We ran r2SCAN on HSE06 geometries on a Sc-on-Mg substitution in periclase (MgO) (charge 0, spin 1/2, about D4h symmetry, nucleus: Mg with 6 O at 2.10 to 2.11 Å, 2.98 Å from the atom with the most spin, mean of 4 alike) (remark: a mean over unlike nuclei or directions; another electronic state than HSE06's; not a gapped ground state in this method) and found that its CQ(²⁵Mg) is 1.41 MHz and its ∫(ρ↑ − ρ↓) dV over the atom's Voronoi cell is 0.004 electrons.
When a Mg-on-Si substitution in β-CSi (3C polytype, charge -1, spin 1/2, about C3v symmetry, nucleus: Mg with 4 C at 2.06 to 2.20 Å, part of the defect, 2.2 Å from the atom with the most spin) is calculated with HSE06, the CQ(²⁵Mg) is 19.1 MHz, the electric field gradient asymmetry parameter is 0.00, the ∫(ρ↑ − ρ↓) dV over the atom's Voronoi cell is 0.052 electrons, the PAW-sphere s spin population of the atom is -0.003 electrons, the p-projected spin magnetization within the atom's PAW sphere is 0.015 electrons and the integrated d spin density inside the atomic PAW sphere is 0.007 electrons.